[DFT-r2SCAN] high-pressure clinoenstatite (MgSiO₃) in No. 15: C11 = 247 GPa, C12 = 65.4 GPa, C13 = 56.2 GPa, C22 = 203 GPa, C23 = 88.1 GPa, C33 = 309 GPa